CrTe (Fm-3m), (001) surface, 8.6 Å film; DFT-PBE; DOS within ~0.2 eV of EF: 0.367 states/eV per atom; spin polarization ratio near the Fermi energy: 97.03 %; largest atomic spin magnetic moment: 3.790 μB
monoclinic Fe2Co5 (100) surface (No. 12), 3.9 Å film; DFT (LDA); DOS within ~0.2 eV of EF: 1.594 states/eV per atom; spin polarization ratio near the Fermi energy: -72.50 %; largest atomic spin magnetic moment: 2.830 μB
EuGe2-type BaSi2 (11-20) surface, 8.2 Å film; DFT-r2SCAN; DOS within ~0.2 eV of EF: 0.316 states/eV per atom
Mo3CP2 (R32), (10-10) surface, 9.4 Å film; DFT-r2SCAN; DOS within ~0.2 eV of EF: 0.493 states/eV per atom
trigonal NiZnInSb (11-20) surface (No. 156), 4.2 Å film; DFT-PBE; DOS within ~0.2 eV of EF: 0.876 states/eV per atom
1T-TiSe2 (No. 164), atomically thin sheet, 1 layer; DFT-r2SCAN; DOS within ~0.2 eV of EF: 0.272 states/eV per atom
Ni2AlAs (Pmn21), (100) surface, 7.0 Å film; DFT-PBE; DOS within ~0.2 eV of EF: 0.518 states/eV per atom
rhombohedral ScSbSeTe2 (No. 160), atomically thin sheet, 2 layers; PBE+D3(BJ) (remark: doubtful); DOS within ~0.2 eV of EF: 0.238 states/eV per atom